First-principles data

PET-OMAD-S+D3(BJ) (machine-learned potential) predicts that KNaZn2As2 (P-3m1) has a volume of 21.9 Å3/atom.

PBEsol predicts that Ir2RhTe3S6 (C2/m, monoclinic) has a volume of 20.9 Å3/atom.

PET-OMAD-S (machine-learned potential) predicts that BaPtSbGe2 (Fmm2) has a volume of 23.1 Å3/atom.

optB88-vdW gives Zr3TiS8 (R-3m, rhombohedral) a volume of 22.5 Å3/atom.

SevenNet-0+D3(BJ) (machine-learned potential) predicts that K2TiF4Cl2 (C2/m, monoclinic) has a volume of 19.2 Å3/atom.

PET-OMat-S (machine-learned potential) gives Ga2AlPSb2 (P3m1) a volume of 26.7 Å3/atom.

r2SCAN gives LuYO3 (P21/m, monoclinic) a volume of 16.1 Å3/atom.

optB88-vdW predicts that D022 niobium trialuminide ((110)-plane biaxial strain: -1.6%) has a volume of 15.7 Å3/atom.